Computed values

Sr$_{3}$Sc$_{2}$O$_{5}$S (P4/mmm), (001) in-plane biaxial strain of +2.25% / DFT-LDA / mean electronic dielectric constant ε$_{∞}$: 4.713 / static refractive index n(0) averaged over directions: 2.171 / refractive index difference n$_{e}$ − n$_{o}$: -0.014
CsAlTe$_{2}$ (C2/c) / r2SCAN+D3(BJ) / mean electronic dielectric constant ε$_{∞}$: 4.498 / static refractive index n(0) averaged over directions: 2.121
GaAlSSe2 (Cc) / AK13 / mean electronic dielectric constant ε$_{∞}$: 4.972 / static refractive index n(0) averaged over directions: 2.230
NaLiCdO$_{2}$ (P3m1), (11-20) in-plane biaxial strain of +1.5% / DFT (PBEsol) (remark: doubtful) / mean electronic dielectric constant ε$_{∞}$: 4.543 / static refractive index n(0) averaged over directions: 2.131
Mg$_{2}$GaPN$_{4}$ (Pmn2$_{1}$), (001) in-plane biaxial strain of +0.8% / AK13 / mean electronic dielectric constant ε$_{∞}$: 4.105 / static refractive index n(0) averaged over directions: 2.026
KNbO3 (Amm2) / DFT-LDA / mean electronic dielectric constant ε$_{∞}$: 5.386 / static refractive index n(0) averaged over directions: 2.321; vs observed: electronic permittivity = 4.69, refractive index = 2.3
TiGeO4 (I-4m2), -3.6% biaxial strain in the (110) plane / r2SCAN+D3(BJ) / mean electronic dielectric constant ε$_{∞}$: 4.846 / static refractive index n(0) averaged over directions: 2.201
KIrSe$_{2}$ (P-3m1) / GAM (remark: doubtful) / mean electronic dielectric constant ε$_{∞}$: 9.942 / static refractive index n(0) averaged over directions: 3.153
Na2CaCd2Te4 (C2/m) / DFT (PBEsol) (remark: doubtful) / mean electronic dielectric constant ε$_{∞}$: 7.096 / static refractive index n(0) averaged over directions: 2.664
Al$_{2}$PAs (Pmn2$_{1}$) / DFT (PBEsol) (remark: doubtful) / mean electronic dielectric constant ε$_{∞}$: 8.900 / average κ$_{L}$ at room temperature: 37.46 W/(m K) / mean κ$_{lat}$ of the monoisotopic crystal at room temperature: 37.46 W/(m K) / static refractive index n(0) averaged over directions: 2.983
Cd2SnS4 (I-42m) / r2SCAN meta-GGA / mean electronic dielectric constant ε$_{∞}$: 5.187 / static refractive index n(0) averaged over directions: 2.278 / refractive index difference n$_{e}$ − n$_{o}$: 0.030
Ba2PoTe (P4/mmm) / r2SCAN meta-GGA / mean electronic dielectric constant ε$_{∞}$: 5.643 / static refractive index n(0) averaged over directions: 2.376